Simulation summary

crystal	symmetry	system	functional	remark	result
Y2CoRuGa2	Pmc21	-	r²SCAN	-	ρ 7.10 g/cm3; E_hull (compound itself excluded from the hull) 34 meV/atom; cohesive energy per atom 4.68 eV atom⁻¹; electronic density of states at the Fermi level N(EF) 0.61 per eV per atom
monoclinic Ca₃ScAlSiS₈	Pc	(012)-oriented surface	r²SCAN	-	specific surface energy 0.67 J m-2
CuSc31Se32S16	C2/m	(10-1) surface	r²SCAN	-	specific surface energy 0.49 J m-2
tetragonal PbGd₄Se₃	I4/mmm	-	r2SCAN+rVV10, at 300 K with vibrations	-	equilibrium volume at room temperature (r2SCAN + phonons) 26.56 A^3/atom
orthorhombic Al₄O₂(BO₄)(BO₃)	Cmc2₁	-	HSE	-	calculated min. direct gap 7.31 eV
orthorhombic ScMn₂Fe₄In₂Sn₄	Cmmm	-	r²SCAN	the magnetic order is undecided	maximum magnetic moment on an individual atom 3.41 μB; magnetization 0.00 T; magnitude of the spin polarisation of the Fermi-level density of states 0.00 %; energy change from FM to the most stable non-FM ordering -0.8 meV per magnetic atom
Bi(OH)2F	P21/m	-	r2SCAN+D4	-	ρ 6.80 g/cm3
monoclinic Zn₄₇Cr₁₅Zr₂N₆₄	Cm	-	r²SCAN	-	V/N 11.4 A^3/atom
CaSbBO5	C2/c	-	DD-RSH-CAM with spin-orbit coupling	-	calculated VBM–CBM gap 6.61 eV
Fe2Co3	I4/mmm	-	r²SCAN	-	modulus of rigidity (G) 122 GPa; modulus of elasticity 304 GPa
orthorhombic NaCuSnTe₂	Pnma	-	r²SCAN	-	ρ 5.42 g/cm3; E_hull (compound itself excluded from the hull) 46 meV/atom; cohesive energy per atom 2.99 eV atom⁻¹
orthorhombic MgBeB₆	Imma	-	HSE	-	calculated VBM–CBM gap 0.00 eV
cubic Ni₁₂In₄N₃	Im3̄m	(100)-oriented surface	the study of adsorption in HSE06 (starting from r2SCAN's structures)	-	N adsorption energy (HSE06) -1.43 eV; O adsorption energy (HSE06) -1.10 eV; HSE06 adsorption energy difference ΔE_N* − ΔE_O* -0.33 eV
trigonal Li₃SbAs₂O₉	P3̄	-	r2SCAN+rVV10	-	electron band mass 0.63 m0
orthorhombic Ce₂AsO₂	Pnma	-	r²SCAN	-	E_form -2.92 eV atom⁻¹
B3C3N2	P-6m2	-	r²SCAN	-	V/N 9.8 A^3/atom